DFT results

hybrid DFT (HSE06) predicts that the CaO(110) surface (outermost layer half a layer of CaO, subsurface CaO, from the bulk band edges) has an electron affinity of -0.27 eV. In the lab, CaO (Fm-3m) shows an electron affinity of 1 eV.
hybrid DFT (HSE06) gives the tetragonal perovskite O3SnSr(110) surface (outermost layer Sr2O2, subsurface O, from the bulk band edges) an electron affinity of 1.97 eV.
hybrid DFT (HSE06) predicts that the (01-2) surface of C22H18CuLu2N2O18 (P-1) (ending in 2 H over H (out of HO), half a plane of C, O (out of HO), O and C3H, from the bulk band edges) has an electron affinity of 2.74 eV.
DFT (r2SCAN) gives the tetragonal MgMoO6Sr2(100) surface (outermost layer O, subsurface O, from the bulk band edges) an electron affinity of 3.86 eV.
DFT (r2SCAN) gives the (100) surface of SiO2 (I-43m) (ending in half a plane of O over O, from the bulk band edges) an electron affinity of 3.52 eV. In the lab, SiO2 (phase not stated) shows an electron affinity of 0.9 eV.
hybrid DFT (HSE06) gives the diopside-type CaGe2MgO6(010) surface (outermost layer 2 O, subsurface Ca, from the bulk band edges) an electron affinity of 3.32 eV.
hybrid DFT (HSE06) predicts that the ordered GeSe0.25S0.75(103) surface (Pm) (outermost layer S (out of GeSeS), subsurface Ge, Ge, half a layer of S and GeSeS, from the bulk band edges) has an electron affinity of 3.95 eV.
r2SCAN+rVV10 predicts that the Br3CsCu(001) surface (C222_1) (outermost layer Br, subsurface Cu, from the bulk band edges) has an electron affinity of 6.44 eV.
hybrid DFT (HSE06) gives the ordered Ga0.75Al0.25N(001) surface (Pm) (outermost layer GaN, subsurface GaN and AlN, from the bulk band edges) an electron affinity of 2.88 eV.
hybrid DFT (HSE06) predicts that the Bi2CaO6Pd(01-12) surface (R3) (outermost layer 2 O, subsurface Ca, from the bulk band edges) has an electron affinity of 2.31 eV.
r2SCAN+rVV10 gives the CdHgMg2Se4(101) surface (I-42m) (outermost layer half a layer of Se, subsurface Mg, Se and Cd, from the bulk band edges) an electron affinity of 4.72 eV.
hybrid DFT (HSE06) predicts that the Cd3Mg2S4Te(100) surface (I-4m2) (outermost layer Cd3Mg2S4Te, subsurface Cd3Mg2S4Te, from the bulk band edges) has an electron affinity of 3.94 eV.
DFT (r2SCAN) predicts that the Ge2La6S14Zn(10-10) surface (P3) (outermost layer half a layer of Zn, subsurface S, from the bulk band edges) has an electron affinity of 3.08 eV.
DFT (r2SCAN) gives the (010) surface of SrAl2S4 (Cccm) (ending in half a plane of Sr over S, from the bulk band edges) an electron affinity of 0.36 eV.
hybrid DFT (HSE06) gives the (100) surface of MnTiSb2O8 (Cmmm) (ending in 2 O over MnTiSb2O4, from the bulk band edges) an electron affinity of 5.29 eV.
r2SCAN+rVV10 predicts that the ordered Hg0.5Zn0.5Se(010) surface (Pna2_1) (outermost layer Se, subsurface HgZn, from the bulk band edges) has an electron affinity of 5.11 eV.
hybrid DFT (HSE06) predicts that the Gd2NiO4(103) surface (I4/mmm) (outermost layer half a layer of O, subsurface O and Gd, from the bulk band edges) has an electron affinity of 2.35 eV.
DFT (r2SCAN) predicts that the AsBBa3O3(10-13) surface (P6_3/mmc) (outermost layer half a layer of As, subsurface BaO3, from the bulk band edges) has an electron affinity of 1.44 eV.
hybrid DFT (HSE06) predicts that the Au2F19Sb3Xe2(010) surface (P-1) (outermost layer half a layer of F, subsurface Xe, from the bulk band edges) has an electron affinity of 6.99 eV.
hybrid DFT (HSE06) gives the Cs3H5Mg(110) surface (I4/mcm) (outermost layer Cs, subsurface 2 H, from the bulk band edges) an electron affinity of 0.07 eV.
hybrid DFT (HSE06) predicts that the (100) surface of Y2P4O13 (C2221) (ending in half a plane of O over 2 O, from the bulk band edges) has an electron affinity of 2.07 eV.
hybrid DFT (HSE06) predicts that the (110) surface of Rb2In3 (I4/mmm) (ending in In over RbIn, from the bulk band edges) has an electron affinity of 2.83 eV.
r2SCAN+rVV10 gives the (023) surface of GeNTe (C2/m) (ending in N over half a plane of Te and N, from the bulk band edges) an electron affinity of 3.83 eV.
DFT (r2SCAN) predicts that the ordered Hf0.5Zr0.5O2(001) surface (P-1) (outermost layer O, subsurface O and Zr, from the bulk band edges) has an electron affinity of 3.23 eV.